Computed values

Task: estimate the HSE06 on r²SCAN geometries result for a Ga atom (bonded to 4 O; 3.80 Å from the defect) at an O vacancy holding two H (charge 0; as two H on metals; the missing O was bonded to 1 In and 3 Zn; nearest metals Zn at 1.9 Å, In at 2.0 Å, Zn at 2.1 Å, Zn at 2.9 Å and Zn at 3.1 Å) in low-density a-InGaZnO$_{4}$ model with ρ = 4.75 g·cm⁻³ (remark: such values missed their lab check; a learned potential made the glass).
Answer: quadrupole coupling C_Q of ⁷¹Ga -8.7 MHz

Task: estimate the HSE06 on r²SCAN geometries result for a Ga atom (bonded to 5 O at 1.86 to 1.99 Å) in amorphous Ga2O3 (defect-free, quenched sample 1) (remark: such values missed their lab check; a learned potential made the glass; the sign means little, as η is near 1).
Answer: quadrupole coupling C_Q of ⁷¹Ga 21.9 MHz

Task: estimate the r2SCAN meta-GGA result for a Ga atom (bonded to 4 O; 3.59 Å from the defect) at interstitial H (charge -1; as H on metal; nearest metals Ga at 1.6 Å, Zn at 1.8 Å, Ga at 3.0 Å, Ga at 3.3 Å and Zn at 3.4 Å) in amorphous indium gallium zinc oxide with an atomic ratio of In:Ga:Zn = 1:3:2 (remark: such values missed their lab check; a learned potential made the glass; usually not the lowest form at this charge).
Answer: quadrupole coupling C_Q of ⁷¹Ga -19.6 MHz and field-gradient asymmetry η 0.87

Q: What does r2SCAN meta-GGA give for a Ga atom (bonded to 6 O; 2.55 Å from the defect) at interstitial H (charge -1; as a hydroxyl; nearest metals Ga at 2.3 Å, Ga at 2.5 Å, In at 2.7 Å, Ga at 2.9 Å and In at 3.1 Å) in a-In-Ga-O (cation ratio In:Ga = 1:2) (remark: such values missed their lab check; a learned potential made the glass; metals trap two of the electrons, and in HSE06 such forms are almost never as stable as charge +1)?
A: The quadrupole coupling C_Q of ⁷¹Ga is 27.2 MHz and the field-gradient asymmetry η is 0.71.